DFT results

formula & symmetry & case & method & remark & total magnetic moment per atom [Bohr magnetons per atom] \\
\hline
cubic Mo$_{4}$GaTe$_{4}$Se$_{4}$ & F$\bar{4}$3m & (001) plane strained biaxially by +1.5% & PBEsol & doubtful: the smearing may have much effect on the result & 0.06 \\
KUCuSe3 & Cmcm & - & HSE06 & - & 0.33 \\
monoclinic MnOsSi$_{2}$ & P2$_{1}$ & - & PBEsol & - & 0.21 \\
FeMnNi3 & Cmcm & at 10 GPa & LDA & - & 1.59 \\